* trigonal RhLiCs2Cl6 (space group P-3m1, no. 164), S incorporated on the Cl sublattice (SCl), 1 out of 18: r2SCAN+D3(BJ) calculated electronic gap between occupied and empty levels 0.637 eV
* triclinic Ir4P5N3 (space group P1, no. 1): TPSS (remark: doubtful: the gap is so narrow that the bands may be inverted) harmonic mean of the directional hole effective masses 0.280 m0
* monoclinic Cr2TiS6 (space group C2/m, no. 12): HSE06 net magnetization 0.51 μB per atom
* Co2B (space group I4/mcm), (100) surface, 9.8 Å film: vdW-DF2 calculated band gap 0.00 eV [experimental value: bulk Co2B (I4/mcm): band gap 0 eV (a metal, no gap)]
* Co7Rh (space group Imm2): PBEsol net magnetization 1.47 μB per atom
* orthorhombic PdY2Ge (space group Amm2, no. 38), (010) surface, thickness t = 5.8 Å: PBEsol N(E) within ~0.2 eV of E_F 1.086 states/eV per atom
* monoclinic RhCs4O4 (space group C2/m, no. 12): MACE-MPA-0 (machine-learned potential) average volume per atom 25.9 Å3/atom
* tetragonal AlAu (space group P4/nmm, no. 129), (001) surface, thickness t = 10.5 Å: rMS-RPBEl (remark: doubtful: it includes the strain energy of another functional's geometry) surface energy γ 0.88 J m-2
* monoclinic ZrMgK2Se3S (space group Pm, no. 6): SCAN (remark: doubtful: it includes the strain energy of another functional's geometry) formation energy referenced to the P2/m phases of K2MgZrS4 and K2MgZrSe4 1.648 meV per atom
* monoclinic CsAsH (space group C2/m, no. 12), (010) surface, thickness t = 5.6 Å: MS0 electron affinity 0.67 eV
* tetragonal BiYO2I2 (space group P4mm, no. 99), neutral antisite I on the Bi sublattice (IBi), 24-atom supercell, elemental reference states: r2SCAN+D3(BJ) energy of formation 3.92 eV
* trigonal GeBi4Te7 (space group P-3m1, no. 164), Ni incorporated on the Bi sublattice (NiBi) (site 2 of 2), 1 out of 12: PBEsol (remark: doubtful: the moment doesn't fit the electron count, so bands are partly filled on this k-mesh) calculated electronic gap between occupied and empty levels 0.000 eV